First-principles data

Calculations on tetragonal Sc$_2$Ge$_2$O$_7$ (P4$_3$2$_1$2) with r2SCAN+rVV10 yield a net spin moment of 0.00 μ_B/atom.

Calculations on triclinic CuZnGe$_3$P$_5$ (P1) with r2SCAN+rVV10 yield a mean atomic volume of 19.2 Å3/atom.

Calculations on monoclinic NaBa$_2$La$_2$AsS$_4$ (C2/m) with r²SCAN yield a net spin moment of 0.00 μ_B/atom.

With r²SCAN, we obtain for triclinic MnSi$_3$P$_5$ (P1) (remark: without LO-TO splitting) a highest phonon wavenumber at q = 0 (without LO–TO splitting) of 498 1/cm.

With r²SCAN, we obtain for trigonal CaScHf$_4$Pt$_4$Cu$_2$Sn$_5$Sb (P3m1) a net spin moment of 0.00 μ_B/atom.

Calculations on trigonal GaAlGeSiAs$_2$ (P3m1) with r2SCAN+rVV10 yield a mean atomic volume of 22.1 Å3/atom.

Calculations on monoclinic ScSbO$_4$ (P2/c) with r2SCAN, quasi-harmonic to first order yield an α$_V$/3 at 300 K (r2SCAN) of 4.5 ppm/°C, a mean α$_L$ (r²SCAN, 300–1000 K) of 5.9 ppm/°C, a r2SCAN-calculated mean Grüneisen constant at 300 K of 0.92 and a r2SCAN thermal pressure coefficient at 300 K of 2.39 MPa/K.

With HSE06, we obtain for monoclinic Zn$_2$AlTaN$_4$ (Pc) a mean atomic volume of 12.1 Å3/atom.